[PBE0-D3(BJ)/SMD//B3LYP-D4 with 12 explicit outer waters] aqueous-phase deprotonation reaction [Fe(OH)(H2O)5]²⁺ → [Fe(OH)2(H2O)4]⁺ + H⁺ (remark: the same calculation in ωB97M-V/SMD missed its lab check; the method's mean absolute error on like measurements is 2.2 log units): pK_a at 25 °C = 2.9
[ωB97M-V/SMD//B3LYP-D4 with no outer waters and a literature proton hydration energy] the aqueous equilibrium HNCS ⇌ NCS⁻ + H⁺, ligand, in any protonation state: thiocyanate (remark: this method missed its lab check; the method's mean absolute error on like measurements is 3.0 log units): pK_a at 25 °C = -1.1, ΔrG° at 25 °C = -6.0 kJ mol⁻¹
[ωB97M-V/SMD//B3LYP-D4 with 12 explicit outer waters] reaction [InCl2(H2O)4]⁺(aq) ⇌ [InCl2(OH)(H2O)3](aq) + H⁺(aq) (remark: this method missed its lab check; the method's mean absolute error on like measurements is 1.6 log units): pK_a at 25 °C = 7.5, ΔrG° at 25 °C = 43.0 kJ mol⁻¹
[ωB97M-V/SMD//B3LYP-D4 with 12 explicit outer waters plus a DLPNO-CCSD(T) correction found without them] the aqueous equilibrium [Zn(C3H3O4)(H2O)5]⁺ ⇌ [Zn(C3H2O4)(H2O)4] + H2O + H⁺, ligand, in any protonation state: malonate (remark: the same calculation in ωB97M-V/SMD missed its lab check; the method's mean absolute error on like measurements is 1.9 log units): pK_a at 25 °C = -0.6
[ωB97M-V/C-PCM//B3LYP-D4 with no outer waters and a literature proton hydration energy] [VO2Cl(H2O)3](aq) ⇌ [VO2Cl(OH)]⁻(aq) + 2 H2O + H⁺(aq) (remark: the same calculation in ωB97M-V/SMD missed its lab check): pK_a at 25 °C = -7.4
[ωB97M-V/SMD//B3LYP-D4 with 12 explicit outer waters] aqueous-phase deprotonation reaction [CeCl(H2O)7]²⁺ → [CeCl(OH)(H2O)6]⁺ + H⁺ (remark: this method missed its lab check; the method's mean absolute error on like measurements is 1.6 log units): pK_a at 25 °C = 10.5, ΔrG° at 25 °C = 60.0 kJ mol⁻¹
[ωB97M-V/SMD//B3LYP-D4 with no outer waters and a literature proton hydration energy] acid dissociation [Ni(C6H6O7)(H2O)3] ⇌ [Ni(C6H5O7)(H2O)3]⁻ + H⁺ in water, ligand, in any protonation state: citrate (remark: this method missed its lab check; the method's mean absolute error on like measurements is 4.1 log units): pK_a at 25 °C = 2.3, ΔrG° at 25 °C = 13.3 kJ mol⁻¹
[ωB97M-V/SMD//B3LYP-D4 with 12 explicit outer waters] reaction [ReO3F(H2O)2](aq) ⇌ [ReO3F(OH)]⁻(aq) + H2O + H⁺(aq) (remark: this method missed its lab check; the method's mean absolute error on like measurements is 1.6 log units): pK_a at 25 °C = 5.0, ΔrG° at 25 °C = 28.7 kJ mol⁻¹
[ωB97M-V/C-PCM//B3LYP-D4 with no outer waters and a literature proton hydration energy] solution-phase equilibrium [WOF4(OH)]⁻ ⇄ [WO2F4]²⁻ + H⁺ (solvent: water) (remark: the same calculation in ωB97M-V/SMD missed its lab check): pK_a at 25 °C = 3.1
[ωB97M-V/C-PCM//B3LYP-D4 with no outer waters and a literature proton hydration energy] solution-phase equilibrium [Cd(OH)3(H2O)]⁻ ⇄ [Cd(OH)4]²⁻ + H⁺ (solvent: water) (remark: the same calculation in ωB97M-V/SMD missed its lab check; a structure keeps a stray imaginary mode): pK_a at 25 °C = 19.4
[ωB97M-V/SMD//B3LYP-D4 with 12 explicit outer waters] reaction [RuF2(H2O)4]⁺(aq) ⇌ [RuF2(OH)(H2O)3](aq) + H⁺(aq) (remark: this method missed its lab check; the method's mean absolute error on like measurements is 1.6 log units): pK_a at 25 °C = 4.1, ΔrG° at 25 °C = 23.2 kJ mol⁻¹
[LC-ωPBE-D3(BJ)/SMD//B3LYP-D4 with no outer waters and a literature proton hydration energy] deprotonation of aqueous [Fe(C2H3N3)(H2O)5]³⁺ to give [Fe(C2H3N3)(OH)(H2O)4]²⁺ and H⁺, ligand, in any protonation state: 1,2,4-triazole (remark: the same calculation in ωB97M-V/SMD missed its lab check; the method's mean absolute error on like measurements is 4.1 log units): pK_a at 25 °C = -6.0
[ωB97M-V/SMD//B3LYP-D4 with no outer waters and a literature proton hydration energy] the aqueous equilibrium [SbF2(OH)2]⁻ + H2O ⇌ [SbF2(OH)3]²⁻ + H⁺ (remark: this method missed its lab check; the method's mean absolute error on like measurements is 4.1 log units): pK_a at 25 °C = 21.9, ΔrG° at 25 °C = 125.1 kJ mol⁻¹
[r2SCAN-D4/SMD//B3LYP-D4 with 12 explicit outer waters] aqueous-phase deprotonation reaction [Ni(NH3)2(H2O)4]²⁺ → [Ni(NH3)2(OH)(H2O)3]⁺ + H⁺ (remark: the same calculation in ωB97M-V/SMD missed its lab check; the method's mean absolute error on like measurements is 2.6 log units): pK_a at 25 °C = 4.9
[ωB97M-V/C-PCM//B3LYP-D4 with no outer waters and a literature proton hydration energy] reaction [CaCl(H2O)6]⁺(aq) ⇌ [CaCl(OH)(H2O)5](aq) + H⁺(aq) (remark: the same calculation in ωB97M-V/SMD missed its lab check): pK_a at 25 °C = 12.6
[ωB97M-V/C-PCM//B3LYP-D4 with no outer waters and a literature proton hydration energy] acid dissociation [Hf(HPO4)(OH)2(H2O)3] ⇌ [Hf(HPO4)(OH)3(H2O)2]⁻ + H⁺ in water, ligand, in any protonation state: phosphate (remark: the same calculation in ωB97M-V/SMD missed its lab check): pK_a at 25 °C = -0.3
[PBE0-D3(BJ)/SMD//B3LYP-D4 with no outer waters and a literature proton hydration energy] the aqueous equilibrium [Ru(C2H3O2)(H2O)5]²⁺ ⇌ [Ru(C2H3O2)(OH)(H2O)4]⁺ + H⁺, ligand, in any protonation state: acetate (remark: the same calculation in ωB97M-V/SMD missed its lab check; the method's mean absolute error on like measurements is 4.1 log units; a structure keeps a stray imaginary mode): pK_a at 25 °C = -1.7
[ωB97M-V/SMD//B3LYP-D4 with 12 explicit outer waters plus a DLPNO-CCSD(T) correction found without them] the aqueous equilibrium [Ge(C2H4NO2)(OH)3(H2O)] ⇌ [Ge(C2H4NO2)(OH)4]⁻ + H⁺, ligand, in any protonation state: glycinate (remark: the same calculation in ωB97M-V/SMD missed its lab check; the method's mean absolute error on like measurements is 1.9 log units): pK_a at 25 °C = 5.2
[PBE0-D3(BJ)/SMD//B3LYP-D4 with no outer waters and a literature proton hydration energy] solution-phase equilibrium [VO(O2)2(H2O)]⁻ ⇄ [VO(O2)2(OH)]²⁻ + H⁺ (solvent: water), ligand, in any protonation state: peroxide (remark: the same calculation in ωB97M-V/SMD missed its lab check; the method's mean absolute error on like measurements is 4.1 log units): pK_a at 25 °C = 10.2
[ωB97M-V/C-PCM//B3LYP-D4 with no outer waters and a literature proton hydration energy] acid dissociation [As(H2PO4)(OH)2] ⇌ [As(HPO4)(OH)2]⁻ + H⁺ in water, ligand, in any protonation state: phosphate (remark: the same calculation in ωB97M-V/SMD missed its lab check): pK_a at 25 °C = -0.5
[ωB97M-V/SMD//B3LYP-D4 with no outer waters and a literature proton hydration energy] reaction [MoO2(H3SiO4)2(H2O)2](aq) ⇌ [MoO2(H3SiO4)2(OH)]⁻(aq) + H2O + H⁺(aq), ligand, in any protonation state: silicate (remark: this method missed its lab check; the method's mean absolute error on like measurements is 4.1 log units): pK_a at 25 °C = 1.7, ΔrG° at 25 °C = 9.7 kJ mol⁻¹
[r2SCAN-D4/SMD//B3LYP-D4 with 12 explicit outer waters] dissociation of C6H13NO4 into H⁺ and C6H12NO4⁻ in aqueous solution, ligand, in any protonation state: bicinate (remark: the method's mean absolute error on like measurements is 2.0 log units): pK_a at 25 °C = 7.7
[LC-ωPBE-D3(BJ)/SMD//B3LYP-D4 with no outer waters and a literature proton hydration energy] solution-phase equilibrium [SiO(OH)3]⁻ ⇄ [SiO2(OH)2]²⁻ + H⁺ (solvent: water) (remark: the same calculation in ωB97M-V/SMD missed its lab check; the method's mean absolute error on like measurements is 4.1 log units): pK_a at 25 °C = 25.0
[PBE0-D3(BJ)/SMD//B3LYP-D4 with 12 explicit outer waters] acid dissociation [MoO(OH)3(H2O)] ⇌ [MoO(OH)4]⁻ + H⁺ in water (remark: the same calculation in ωB97M-V/SMD missed its lab check; the method's mean absolute error on like measurements is 2.2 log units): pK_a at 25 °C = 3.8
[PBE0-D3(BJ)/SMD//B3LYP-D4 with 12 explicit outer waters] dissociation of [Cu(C2H4NO2)(H2O)4]⁺ into [Cu(C2H4NO2)(OH)(H2O)2], H2O and H⁺ in water, ligand, in any protonation state: glycinate (remark: the same calculation in ωB97M-V/SMD missed its lab check; the method's mean absolute error on like measurements is 2.2 log units): pK_a at 25 °C = 4.1
[ωB97M-V/SMD//B3LYP-D4 with 12 explicit outer waters] acid dissociation [TiCl3(OH)(H2O)2] ⇌ [TiOCl3(H2O)2]⁻ + H⁺ in water (remark: this method missed its lab check; the method's mean absolute error on like measurements is 1.6 log units): pK_a at 25 °C = 1.4, ΔrG° at 25 °C = 8.2 kJ mol⁻¹
[PBE0-D3(BJ)/SMD//B3LYP-D4 with no outer waters and a literature proton hydration energy] the aqueous equilibrium [Al(H2O)6]³⁺ ⇌ [Al(OH)(H2O)5]²⁺ + H⁺ (remark: the same calculation in ωB97M-V/SMD missed its lab check; the method's mean absolute error on like measurements is 4.1 log units): pK_a at 25 °C = -0.2
[ωB97M-V/SMD//B3LYP-D4 with 12 explicit outer waters] acid dissociation [TaF2(OH)3(H2O)] ⇌ [TaF2(OH)4]⁻ + H⁺ in water (remark: this method missed its lab check; the method's mean absolute error on like measurements is 1.6 log units): pK_a at 25 °C = 5.5, ΔrG° at 25 °C = 31.3 kJ mol⁻¹
[LC-ωPBE-D3(BJ)/SMD//B3LYP-D4 with no outer waters and a literature proton hydration energy] solution-phase equilibrium [Pt(OH)5(H2O)]⁻ ⇄ [Pt(OH)6]²⁻ + H⁺ (solvent: water) (remark: the same calculation in ωB97M-V/SMD missed its lab check; the method's mean absolute error on like measurements is 4.1 log units): pK_a at 25 °C = 10.1
[r2SCAN-D4/SMD//B3LYP-D4 with no outer waters and a literature proton hydration energy] acid dissociation [WO2(C2H4NO2)(OH)(H2O)] ⇌ [WO2(C2H4NO2)(OH)2]⁻ + H⁺ in water, ligand, in any protonation state: glycinate (remark: the same calculation in ωB97M-V/SMD missed its lab check; the method's mean absolute error on like measurements is 4.0 log units): pK_a at 25 °C = 1.6
[ωB97M-V/C-PCM//B3LYP-D4 with no outer waters and a literature proton hydration energy] dissociation of [In(C4H5O6)(H2O)5]²⁺ into [In(C4H4O6)(H2O)4]⁺, H2O and H⁺ in water, ligand, in any protonation state: L-tartrate (remark: the same calculation in ωB97M-V/SMD missed its lab check): pK_a at 25 °C = -6.5
[ωB97M-V/C-PCM//B3LYP-D4 with no outer waters and a literature proton hydration energy] reaction [Co(OH)2(H2O)4]⁺(aq) ⇌ [Co(OH)3(H2O)3](aq) + H⁺(aq) (remark: the same calculation in ωB97M-V/SMD missed its lab check): pK_a at 25 °C = 4.4